DFT results

Compound & Method & Calculated widest DOS gap near the Fermi level EF [eV] & Calculated occupied-unoccupied gap [eV] \\
\hline
tetragonal SiS2 & DD-r2SCANH & 4.739 & 4.739 \\